compound  system  theory  remark  result
methylated amorphous SiO2 with 2.8 Si-CH3/nm² and 1.4 OH/nm² (model of SiOCH)  reaction O-H* + Hf(MeCp)2Me(OMe) → O-Hf(MeCp)2Me* + MeOH (Hf(MeCp)2Me(OMe) = methoxo(methyl)bis(methylcyclopentadienyl)hafnium), 1.45 nm² cell  ωB97M-V//r2SCAN+rVV10  not checked against measurements; one patch of a glass that a learned potential made; the slab may have a lower form  ΔE_rxn (separated reactants → adsorbed products) -0.91 eV; ΔE, separated reactants → separated products -0.69 eV; overall energy change from isolated reactants to isolated products (with annealing of the surface) -0.98 eV; byproduct desorption energy, E_des 0.22 eV
a bilayer of H-MoSTe (S-Mo-Te from the bottom) on WSe2 with its upper layer shifted 5/6 of the cell's long diagonal from AbA AbA stacking  sites lettered from the bottom, anions in capitals, strained to a common lattice, AbA BcB is at 1/3  r2SCAN+rVV10  not checked against measurements  total energy relative to the AbA BcB configuration 53.80 meV per unit cell; d_int (distance between the layers' facing atomic planes) 3.505 Å; potential step (top vacuum minus bottom vacuum) 1440.0 mV
Ge(100)-(2×1), with one H on each dimer atom  reaction Ge-H* + Ge2H6 → Ge-GeH3* + GeH4, 1.28 nm² cell  rev-vdW-DF2//r2SCAN+rVV10  r2SCAN+rVV10 missed its lab check on barriers; a lower path may exist  ΔE‡ (from the adsorbed state) 1.90 eV; transition-state energy relative to the separated reactants 1.56 eV
amorphous Si3N4 with 4.3 NH2 and 4.3 NH per nm²  reaction N-H* + Ge2H6 → N-GeH2(GeH3)* + H2, 1.16 nm² cell  ωB97M-V//r2SCAN+rVV10  not checked against measurements; its edge-sharing tetrahedra may be unusually reactive; one patch of a glass that a learned potential made; the slab has a lower form  ΔE_rxn (separated reactants → adsorbed products) -0.20 eV; ΔE, separated reactants → separated products -0.06 eV; byproduct desorption energy, E_des 0.14 eV